Simulation summary

Within DFT-r2SCAN, Zn₆Hf₅Sc (Immm, No. 71) is found to have an average interband dielectric loss factor ε″ over the 800–2500 nm band of 26. ZrInCuTe₂S (Cmcm, No. 63) was studied in DFT-r2SCAN, where its mean energy of the filled zirconium 4d states measured from the valence band edge equals -3.15 eV, its electron occupation of the 5s subshell per tellurium atom equals 1.8, its mean energy of the filled tellurium 5s states measured from the valence band edge equals -11.39 eV, its electron occupation of the 5p subshell per tellurium atom equals 4.4, its mean energy of the filled tellurium 5p states measured from the valence band edge equals -2.87 eV and its electron occupation of the 3p subshell per sulfur atom equals 4.8. KIBr (I4/mmm) was studied in r²SCAN + SOC, where its SOC-induced valence-band spin splitting equals 0.00 meV, its valence-band spin-splitting strength α_v equals 0.00 eV Å, its conduction-band spin splitting equals 0.00 meV and its spin-splitting parameter α of the conduction band equals 0.00 eV Å. Within r²SCAN+rVV10, CsPaCl14 (P1) is found to have a splitting of the top two valence bands of 0.05 eV. Within r²SCAN shifted to the HSE06 gap, GaSrO₂Cl (C2/m, No. 12) is found to have a refractive index extrapolated to infinite wavelength of 1.74, a clamped-ion dielectric permittivity ε(∞) of 3.04, a refractive index at a wavelength of 589 nm of 1.77, a birefringence in the long-wavelength limit of 0.039, a birefringence at a wavelength of 589 nm of 0.041 and an Abbe number (ν_d) of 47. Within r²SCAN+rVV10 shifted to the HSE06 gap, Pu₂MgCs₂Se₆ (C2/m, No. 12) is found to have a computed absorption threshold measured from the band-gap energy of 0.19 eV, a lowest photon energy with direct absorption coefficient α_dir ≥ 10 μm⁻¹ of 1.61 eV, an α_dir(589 nm) of 8.0 per μm and a photovoltaic efficiency limit of a 0.5 μm film from direct optical transitions of 27.7 %. GaTaY (P4/nmm, No. 129) was studied in DFT-r2SCAN, where its main component V_zz of the EFG tensor at Y equals -3.67 ×10²¹ V/m², its quadrupole asymmetry parameter for yttrium equals 0.00, its main component V_zz of the EFG tensor at Ta equals -2.07 ×10²¹ V/m², its quadrupole asymmetry parameter for tantalum equals 0.00, its abs(C_Q) for Ta equals 159 MHz and its max. NQR freq. (Ta) equals 34.0 MHz. In₂Pd₉Sc (P4/mmm, No. 123) was studied in DFT-r2SCAN, where its intraband plasma frequency equals 4.23 eV, its rms band velocity at the Fermi level equals 3.97 ×10⁵ m/s, its ρ_0 × λ equals 12.8 ×10⁻¹⁶ Ω m², its minimum plasma frequency equals 3.37 eV, its ħω_p (max) equals 4.60 eV and its resistivity scaling figure of merit ρλ for the best axis equals 11.4 ×10⁻¹⁶ Ω m². Within DFT-r2SCAN, monoclinic zinc metasilicate pyroxene is found to have a m_e* (17° from c*) of 0.38 m₀, an electron effective mass along the b axis of 0.45 m₀ and an effective mass of electrons at an angle of 17° to the crystallographic a axis of 0.48 m₀. Within r²SCAN+rVV10, Tl₂GeS₃ (P1̄, No. 2) is found to have a stiffness matrix element C44 of 13.1 GPa, a stiffness matrix element C55 of 8.2 GPa, a stiffness matrix element C66 of 3.1 GPa, a stiffness matrix element C14 of -1.2 GPa, a stiffness matrix element C15 of 1.3 GPa and a stiffness matrix element C16 of 0.5 GPa. Ni₄Zr₃ (R3̄, No. 148) was studied in DFT-r2SCAN, where its density of states at the Fermi level equals 0.56 per eV per atom. Within DFT-r2SCAN, Mg2Zn2Ga7 (C2/m) is found to have an avg. Bader vol. (Mg) of 6.8 Å³, an avg. Bader vol. (Zn) of 21.5 Å³ and an avg. Bader vol. (Ga) of 20.4 Å³.